| formula | space group | method | crystal density [g/cm^3] | formation energy with respect to competing phases [meV per atom] | atomisation energy per atom [eV/atom] |
|---|---|---|---|---|---|
| Ga4Al5Sb9 | C2 | r2SCAN+rVV10 | 4.83 | 3 | 3.33 |